formula & space group & method & As-In bond length (4 nearest In atoms) [Å] \\
\hline
zinc-blende InAs & F-43m & r2SCAN & 2.65 \\